ternesite (Ca5Si2O8(SO4)) | DFT-r2SCAN | bulk modulus: 80 GPa
triclinic Cu3 Fe4 O24 V6 (#1) | r²SCAN+U | bulk modulus: 101 GPa
rhombohedral Mn1 S6 Sc2 Zr1 (#146) | DFT-r2SCAN | bulk modulus: 83 GPa
cubic Fe1 Ge1 Mn1 Nb1 (#216) | DFT-r2SCAN | bulk modulus: 146 GPa